When BiVC2 in P63mc is calculated with PBE (remark: doubtful: the gap is so narrow that the bands may be inverted), the electron effective mass is 0.85 m0.
We ran PBEsol on Li2SnF6 in P-31m and found that its electron effective mass is 0.79 m0.
When Pb3HfTi2O9 in Cmmm (at 2 GPa) is calculated with PBEsol, the electron effective mass is 0.70 m0.
We ran PBEsol on LiSbS2 in R-3m and found that its electron effective mass is 0.27 m0.
We ran r2SCAN on zinc-blende BeS (remark: doubtful: the result may have an error that comes from the set-up or the analysis) and found that its electron effective mass is 0.36 m0.
When ordered Zn3Mo0.5W0.5N4 in Pm (+0.5% biaxial strain in the (010) plane) is calculated with r2SCAN, the electron effective mass is 1.53 m0.
Experimentally, CdTe (F-43m) at ambient pressure has an electron mass of 0.11 m_e (298 K). We ran GLLB-SC on zinc-blende CdTe in F-43m (at 1 GPa) and found that its electron effective mass is 0.09 m0.
We ran SCAN on TaNb3N4 in Pmm2 (+1.5% uniaxial strain along [010]) (remark: doubtful) and found that its electron effective mass is 0.51 m0.
When AlScO3 in P3m1 (at 4.5 GPa) is calculated with r2SCAN, the electron effective mass is 0.47 m0.
We ran LDA on ordered W0.25Mo0.75Te2 in Pmm2 (remark: doubtful) and found that its electron effective mass is 0.50 m0.
We ran vdW-DF-cx on BiInO2S in I4mm (remark: doubtful: the gap is so narrow that the bands may be inverted) and found that its electron effective mass is 0.54 m0.
We ran optB88-vdW on ordered PbTi0.5Hf0.5O3 in Pmm2 (remark: doubtful) and found that its electron effective mass is 1.10 m0.